DFT results

crystal  case  method  on-site force constant of Na (softest direction) [eV/Å²]  on-site force constant of Na (intermediate direction) [eV/Å²]  on-site force constant of Na (stiffest direction) [eV/Å²]
c-BN  Na atom occupying a B lattice site (Na_B), +1 charge state with 3 unpaired e⁻  r²SCAN  17.2  17.2  18.7